Calculated properties

Calculations on a complex of Si on the Al site and Cl on the O site in corundum (Al₂O₃) (charge +1, spin 1/2, about C1 symmetry, nucleus: Al with 5 O at 1.78 to 2.01 Å and 1 Cl at 2.12 Å, 4.1 Å from the atom with the most spin) with DD-PBE0 on HSE06 geometries (remark: this charge is never the stable one; the isotropic part lacks core polarization) yield an a_iso(²⁷Al) of 19.1 MHz and a ²⁷Al dipolar hyperfine coupling b (A∥ = a_iso + 2b) of 1.50 MHz.

Calculations on a complex of Zr on the Al site and B on the Al site in w-AlN (charge 0, spin 1/2, about C1 symmetry, nucleus: Al with 4 N at 1.87 to 1.91 Å, 3.03 Å from the atom with the most spin) with HSE06 (remark: the isotropic part lacks core polarization) yield an a_iso(²⁷Al) of 38.1 MHz and a ²⁷Al dipolar hyperfine coupling b (A∥ = a_iso + 2b) of 0.41 MHz.